{"compound": "ordered Mg0.75Zn0.25Se", "space_group": "No. 215", "method": "r²SCAN, harmonic", "maximum phonon frequency (r2SCAN) [cm-1]": 339, "softest cell-doubling zone-boundary phonon in r2SCAN (imaginary frequencies given as negative) [cm-1]": 54, "top-to-bottom frequency ratio of the lowest-lying gap in the r2SCAN phonon spectrum (set to 1 in the absence of a gap)": 1.303}
{"compound": "MgZn3Se4", "space_group": "I-42m", "method": "r²SCAN, harmonic", "maximum phonon frequency (r2SCAN) [cm-1]": 315, "softest cell-doubling zone-boundary phonon in r2SCAN (imaginary frequencies given as negative) [cm-1]": 53, "top-to-bottom frequency ratio of the lowest-lying gap in the r2SCAN phonon spectrum (set to 1 in the absence of a gap)": 1.214}
{"compound": "pyrite-type zinc diselenide", "method": "r²SCAN, harmonic", "maximum phonon frequency (r2SCAN) [cm-1]": 274, "softest cell-doubling zone-boundary phonon in r2SCAN (imaginary frequencies given as negative) [cm-1]": 53, "top-to-bottom frequency ratio of the lowest-lying gap in the r2SCAN phonon spectrum (set to 1 in the absence of a gap)": 1.478}